Calculated properties

Pb₂STe [R3̄m], (112̄0) plane strained biaxially by -0.5%
functional: PET-OMAD-S (machine-learned potential)
atomic volume: 29.3 Å³ per atom

LaTaO4 [P-4m2]
functional: PBE
formation energy from the elements: -2.88 eV per atom

CaF2-type NiSi₂, [001]–[110] shear strain: +1.8%
functional: GFN1-xTB (tight binding)
remark: without LO-TO splitting
highest-frequency Γ mode without LO–TO splitting: 195 cm-1

CuPt-ordered InGaSb₂
functional: PBEsol
bulk modulus B0: 46 GPa